Formula, Symmetry, System, Functional, Remark, E_form [eV/atom]
Nb4P4Se3S, C2, -, SevenNet-0 (machine-learned potential), -, -0.78
Al4TeSeO2, -, sheet, MACE-MPA-0+D3(BJ) (machine-learned potential), doubtful: it relaxed to a cell whose proportions differ from the given one's by over 8%, -1.27